According to r2SCAN, LiLaSn2 [Cmcm] has a formation enthalpy of -0.72 eV per atom.
At the PBEsol level, a neutral Ga-on-As antisite defect (Ga(As)) (site 1 of 3) in Ga6NP2As3 [C2] (36 atoms per supercell, pure elements as reference) shows an E_form of 1.86 eV.
According to r2SCAN, Ni-site Co (Co(Ni)) in Ti2Ni2Zn3 [R-3m] (substitution level 1/8) has a unit cell dimension a of 4.225 Å, a lattice constant c of 18.67 Å, a mean distance between the dopant and its 11 nearest neighbours of 2.590 Å and a relative change in mean atomic volume of -0.083 %.
At the SOGGA level, the WTi2SiC4 (11-20) surface [P3m1] (slab thickness = 6.5 Å) shows an ionisation energy of 3.93 eV.
According to r2SCAN, the (110) surface of BaAgInP2 [C2/m] (8.1 Å film) has a surface formation energy of 0.56 J/m^2.
At the PBEsol+SOC level, Sc-site Sr (Sr(Sc)) in AlB2-type ScB2 (12.5% Sr substitution) shows an average DOS within approximately ±0.4 eV of the Fermi level of 0.319 states/eV per atom.
According to MACE-MPA-0 (machine-learned potential), the (001) surface of V2Au [C2/m] (5.9 Å film) has a surface formation energy of 1.32 J/m^2.
At the PBEsol level, the TiW2CrN2 (110) surface [P4mm] (slab thickness = 6.3 Å) shows a calculated bandgap of 0.00 eV.
According to LDA, a neutral Cu-site vacancy (V(Cu)) in SrCuTiH6 [F-43m] (36 atoms per supercell, pure elements as reference) (remark: doubtful: it includes the strain energy of another functional's geometry) has an E_form of 0.91 eV.
According to PBEsol, Li2BeGe [Imm2] has a shear modulus (VRH average) of 56.47 GPa, a Hill-averaged Young's modulus of 129.8 GPa, a Poisson's ratio (Voigt–Reuss–Hill average) of 0.149, a v_L (polycrystal) of 6.509 km s⁻¹, a transverse elastic wave velocity in the polycrystal of 4.179 km s⁻¹ and a Debye temperature from elastic wave velocities of 592.6 K.
According to HSE06, In2Al3GaP4As2 [C2] has a shear modulus (VRH average) of 42.94 GPa, a Hill-averaged Young's modulus of 108.8 GPa, a mixing energy relative to InAl2P2As and InGa2P2As in the Imm2 structure of 3.441 meV atom⁻¹, a Poisson's ratio (Voigt–Reuss–Hill average) of 0.267, an empirically estimated Vickers hardness of 6.484 GPa and a v_L (polycrystal) of 5.847 km s⁻¹.
According to r²SCAN+rVV10, a neutral La-on-Ru antisite defect (La(Ru)) in double perovskite LiLa2RuO6 (40 atoms per supercell, pure elements as reference) (remark: not the ground state) has an E_form of 0.89 eV.
According to LAK, the OsAl2 (100) surface [I4/mmm] (slab thickness = 9.5 Å) (remark: doubtful) has a work function φ of 4.17 eV.
At the r2SCAN level, Ir-site Mn (Mn(Ir)) (10-fold site) in ZrIrSn [P-62c] (substitution level 1/12) shows a unit cell dimension a of 7.351 Å, a lattice constant c of 7.350 Å, a mean distance between the dopant and its 10 nearest neighbours of 2.843 Å and a relative change in mean atomic volume of -0.535 %.
According to MS-PBEl, YLuH2O2S2 [Pm] has a directionally averaged hole effective mass (harmonic mean) of 1.033 m_e and a mixing energy relative to YHOS and LuHOS in the P21/m structure of 1.659 meV atom⁻¹.
According to HSE06, the TaWMo2C4 (11-20) surface [P3m1] (slab thickness = 5.8 Å) has a work function φ of 4.16 eV.
According to GAM, RhTeS2 [R-3m] (remark: doubtful: it includes the strain energy of another functional's geometry) has a formation enthalpy of -0.02 eV per atom.
According to r2SCAN, a neutral Sn-site vacancy (V(Sn)) (next to 4 Ge) in ordered Sn0.4Ge0.3Si0.3 [Cm] (30 atoms per supercell, pure elements as reference) has an E_form of 0.35 eV.
According to LDA, CaYCuTe3 [P2_1/m] (remark: doubtful: it includes the strain energy of another functional's geometry) has a formation enthalpy of -1.14 eV per atom.
According to TM, the t-Na3SbS4 (001) surface (slab thickness = 10.8 Å) has an ionisation energy of 6.25 eV.
At the r²SCAN+rVV10 level, Li substituting for Sb in tetradymite-type Sb2SeTe2 [R-3m] (1 in 14) (remark: doubtful) shows a substitutional energy of -0.90 eV.
According to TASK, Cd2HgSSe2 [P3m1] has an electron effective mass m* of 0.11 m_e.
According to r2SCAN, B2 MnPd has an average DOS within approximately ±0.4 eV of the Fermi level of 0.473 states/eV per atom and a highest spin moment of any atom of 4.286 Bohr magnetons. Measurements on MnPd (P4/mmm) find an ordered moment of 4.4 μB (for Mn, neutron diffraction).
According to LDA, a neutral Ba-site vacancy (V(Ba)) (8-fold site) in Ba2SiSe4 [Ama2] (simulation box of 28 atoms) (remark: doubtful: the moment doesn't fit the electron count, so bands are partly filled on this k-mesh) has a net spin magnetisation per cell of 1.497 Bohr magnetons and a highest spin moment of any atom of 0.218 Bohr magnetons.